Computed values

PBEsol run on Si: the Si(001) surface with 1 Al, 2 O and 1 H added, structure 95a7ea finished: relative energy (starting structure = 0) = 0.88 eV